Computed values

Si-I, platinum substitutional paired with a sulfur substitutional, charge -1, spin 1/2, about Cs symmetry, nucleus: Si with 1 Pt at 2.35 Å and 3 Si at 2.35 to 2.37 Å, 2.35 Å from the atom with the most spin, mean of 2 alike by DD-PBE0 on HSE06 geometries (remark: this charge is never the stable one) => net spin within the atom's Voronoi cell 0.132 electrons